{"formula": "Ta2Zr3Nd", "sg": "Pmm2", "xc": "r²SCAN", "remark": "4f moments left out", "net magnetic moment μ [μB/atom]": 0.00}
{"formula": "Mo9Si", "sg": "P2/m", "xc": "r²SCAN", "net magnetic moment μ [μB/atom]": 0.00}
{"formula": "Pb5NiHo", "sg": "P21/m", "xc": "r²SCAN", "remark": "4f moments left out", "net magnetic moment μ [μB/atom]": 0.00}
{"formula": "Ti5Cr4Si3O20", "sg": "P1", "xc": "r2SCAN+U", "net magnetic moment μ [μB/atom]": 0.00}